1. NiGaSn intermetallic in R-3m, (01-12) face, NM calculation: DFT (PBEsol) E_vac − EF 4.46 eV
2. Au2AlO2 in R-3m, (01-18) surface: r2SCAN meta-GGA E_vac − EF 5.78 eV
3. LaAl2 intermetallic in P6/mmm, (11-22) face: r2SCAN meta-GGA E_vac − EF 3.31 eV
4. SbSe in R-3m, (0001) face: r2SCAN+D4 E_vac − EF 5.56 eV
5. Mg2Cu in Fddd, (013) surface: r2SCAN meta-GGA E_vac − EF 3.86 eV
6. Au4Zn intermetallic in C2/m, (201) face: r2SCAN meta-GGA E_vac − EF 4.94 eV
7. AgZnAl intermetallic in P-3m1, (0001) face: r2SCAN meta-GGA E_vac − EF 4.26 eV
8. Bi3OTe3 in P6_3/m, (0001) face: r2SCAN+rVV10 E_vac − EF 4.14 eV